DFT results

Cu3Au-type PtCu₃ by optB88-vdW -> electronic DOS in a window of about ±0.4 eV centered on the Fermi energy 0.538 states/eV per atom